Calculated properties

At the hybrid DFT (HSE06) level, the (100) surface plane of Pb<sub>7</sub>S<sub>2</sub>Se<sub>2</sub>Te<sub>3</sub> in P-1, no. 2 (thickness t = 8.9 Å) shows a VBM depth below vacuum of 4.90 eV. According to DFT (PBEsol), a two-dimensional crystal of TlCaTeI (remark: doubtful) has a VBM depth below vacuum of 5.96 eV. According to hybrid DFT (HSE06), a two-dimensional crystal of CuC<sub>4</sub>N<sub>2</sub>H<sub>4</sub>Cl<sub>2</sub> has a VBM depth below vacuum of 6.90 eV. At the DFT (PBEsol) level, the (100) surface plane of YBO<sub>2</sub>Se in Cmc2<sub>1</sub>, no. 36 (thickness t = 8.4 Å) shows a VBM depth below vacuum of 5.05 eV.